{"formula": "Au1 Cu1 O6 V2", "sg": "R3", "xc": "OFR2", "remark": "doubtful: it relaxed to a cell whose proportions differ from the given one's by over 8%", "electron effective mass [m_e]": 2.63}
{"formula": "ordered InAl0.5Ga0.5BP3", "sg": "P1", "xc": "r2SCAN+rVV10", "electron effective mass [m_e]": 0.35}